Calculated properties

Task: estimate the DFT-r2SCAN result for B trapped at a vacancy of Ni in Ni2Al3 in P-3m1 (B next to 8 Al and 3 Ni, including the vacancy's formation, B taken from α-rhombohedral B, removed Ni referred to the pure element) (remark: not checked against measurements).
Answer: E_sol (no ZPE) 2.52 eV

Task: estimate the r²SCAN+rVV10//rev-vdW-DF2 result for the elementary step *SiHCl₃ → *SiCl₃ + *H on Si-terminated C54-TiSi₂(111) in the presence of 8.8 preadsorbed CH₃ per nm² (surface cell area 1.36 nm²) (remark: the same calculation in rev-vdW-DF2 missed its lab check on clean surfaces' barriers; the surface itself rearranges; the barrier may be too high, as the path starts above the reactants' lowest state; the layer rearranges into a higher form than its reference, and a lower one may exist; may include a further rebuilding of the surface; a lower path, on which other bonds change too, may exist; the barrier may be too low, as DFT didn't follow the whole path).
Answer: reaction barrier measured from the adsorbed reactant 1.80 eV